DFT results

Ti2Nb2CN3 (#139), boron replacing nitrogen (next to 2 Nb and 4 Ti), 1 in 12 by DFT-LDA -> substitution energy 2.52 eV
γ-InSe (R3m), Cd substituting for In (site 1 of 2), 1 in 14 by DFT (PBEsol) (remark: doubtful: it includes the strain energy of another functional's geometry) -> substitution energy 0.73 eV
CdMnSe2 (Cm), P substituting for Se (next to 3 Cd and 1 Mn), 1 in 16 by DFT (PBEsol) -> substitution energy 1.56 eV
Ti2TaVSi4 (#25), lead replacing vanadium, 1 in 4 by DFT (PBE) -> substitution energy 2.88 eV